{"formula": "titanium tantalum nitride (Ti3TaN)", "sg": "#221", "xc": "DFT-PBEsol", "remark": "without LO-TO splitting", "ω_max(Γ) [cm^-1]": 603}
{"formula": "yttrium gallium nitride (YGaN2)", "sg": "#115", "xc": "PET-MAD-S 1.6 (machine-learned potential)", "bulk modulus K [GPa]": 140}
{"formula": "LaYPd2", "sg": "Fm-3m", "case": "on the lattice of LaYAg2", "xc": "PBEsol+DMFT", "maximum PM-phase persistent d-shell moment [μ_B]": 0.013, "largest instantaneous d-shell magnetic moment [μ_B]": 0.714, "m*/m_band": 1.007}
{"formula": "MgPd2Ga", "sg": "P4/mmm", "xc": "SevenNet-0 (machine-learned potential)", "bulk modulus K [GPa]": 124}
{"formula": "Tl3CO3F", "sg": "#176", "xc": "hybrid DFT (HSE06)", "cell length a [angstrom]": 7.628, "unit-cell parameter c [angstrom]": 6.291, "density [g/cm³]": 7.250, "⟨d_NN⟩ [angstrom]": 1.950, "average distance from Tl to its 8 nearest neighbors [angstrom]": 2.995}
{"formula": "Ga3AsSb2", "sg": "#119", "xc": "BEEF-vdW", "cell volume per atom [Å3/atom]": 28.4}
{"formula": "PtAuAg2", "sg": "P-6m2", "xc": "DFT (r2SCAN)", "cell length a [angstrom]": 2.846, "unit-cell parameter c [angstrom]": 9.502, "density [g/cm³]": 15.15, "⟨d_NN⟩ [angstrom]": 2.846}
{"formula": "Ag4S3O3", "sg": "P1", "case": "+2% biaxial strain in the (100) plane, other dimensions held", "xc": "r2SCANh", "remark": "doubtful", "calculated VBM–CBM gap [eV]": 0.77}
{"formula": "hafnium zirconium titanium nitride (Hf2ZrTiN4)", "sg": "#47", "xc": "DFT-PBEsol", "E_f [eV atom⁻¹]": -1.88}
{"formula": "CaGeIn4O8", "sg": "#160", "xc": "DFT (r2SCAN)", "E_f [eV atom⁻¹]": -1.89}
{"formula": "RbScGeCl6", "sg": "P312", "xc": "r2SCAN+rVV10", "E_f [eV atom⁻¹]": -1.95}
{"formula": "GaAlB2N4", "sg": "#8", "xc": "TASK", "orientationally averaged effective hole mass (harmonic average) [m_e]": 0.629}
{"formula": "nickel dioxide", "sg": "#186", "case": "under biaxial strain of -1.5% in the (0001) plane", "xc": "HSE06+D3", "calculated VBM–CBM gap [eV]": 2.84}
{"formula": "ScZr2MgN", "sg": "P4/mmm", "case": "+0.8% biaxial strain in the (001) plane", "xc": "DFT-PBEsol", "calculated VBM–CBM gap [eV]": 0.00}
{"formula": "YGa3Al2N6", "sg": "P-4m2", "xc": "DFT-PBEsol", "remark": "doubtful", "orientationally averaged effective hole mass (harmonic average) [m_e]": 0.826}
{"formula": "CdZn3O4", "sg": "R-3m", "xc": "PET-OMat-S (machine-learned potential)", "G_VRH [GPa]": 51.12, "Hill-averaged Young's modulus [GPa]": 137.8, "elastic stiffness coefficient c11 [GPa]": 224.5, "elastic stiffness coefficient c12 [GPa]": 122.0, "elastic stiffness coefficient c13 [GPa]": 104.1, "elastic stiffness coefficient c33 [GPa]": 246.7}